{"formula": "MoNV", "sg": "P31m", "case": "keeping the TiMoN lattice", "xc": "r²SCAN", "average nearest-neighbor distance [Å]": 2.049, "mean distance between the vanadium site and the 3 closest atoms [Å]": 2.030}
{"formula": "CrTa3", "sg": "Pm-3n", "case": "keeping the Mo3Cr lattice", "xc": "r²SCAN", "average nearest-neighbor distance [Å]": 2.527, "mean distance between the tantalum site and the 14 closest atoms [Å]": 2.853}
{"formula": "NiAl4", "sg": "R-3m", "case": "on the lattice of AgAl4", "xc": "r²SCAN", "average nearest-neighbor distance [Å]": 2.657, "mean distance between the nickel site and the 12 closest atoms [Å]": 2.693}
{"formula": "MgPd2Cd", "sg": "Fm-3m", "case": "on the lattice of MgPd2Cu", "xc": "r²SCAN", "average nearest-neighbor distance [Å]": 2.643, "mean distance between the cadmium site and the 8 closest atoms [Å]": 2.643}
{"formula": "CuMn3N", "sg": "P-4m2", "case": "keeping the Mn3GaN lattice", "xc": "GGA-PBEsol", "average nearest-neighbor distance [Å]": 2.011, "mean distance between the copper site and the 12 closest atoms [Å]": 2.644}
{"formula": "NaInSe2", "sg": "P-6m2", "case": "on the lattice of NaTlSe2", "xc": "GGA-PBEsol", "average nearest-neighbor distance [Å]": 2.850, "mean distance between the indium site and the 6 closest atoms [Å]": 3.146}
{"formula": "Cu3Ga2Zn", "sg": "P4/mmm", "case": "keeping the Ir3ZnGa2 lattice", "xc": "r²SCAN", "average nearest-neighbor distance [Å]": 2.600, "mean distance between the copper site and the 8 closest atoms [Å]": 2.610}
{"formula": "LiNbO2", "sg": "P63/mmc", "case": "[11-20] axis strained by -3%, remaining dimensions unchanged", "xc": "r²SCAN", "average nearest-neighbor distance [Å]": 2.081, "minimum distance from Nb to its nearest neighbors [Å]": 2.114, "distance from niobium to the furthest atom in its first coordination sphere [Å]": 2.140}